{"formula": "amorphous InGaZnO4 generated with a cooling rate of 270 K/ps", "case": "O atom (bonded to 3 In and 1 Ga; 2.74 Å from the defect) at an O vacancy holding one H (charge +1; as H on metal; the missing O was bonded to 2 In and 1 Ga; nearest metals Ga at 1.9 Å, In at 2.1 Å, In at 2.5 Å, Ga at 3.5 Å and In at 3.5 Å)", "xc": "LAK on r²SCAN geometries", "remark": "such values missed their lab check; a learned potential made the glass", "¹⁷O NMR quadrupolar coupling parameter C_Q [MHz]": 2.85}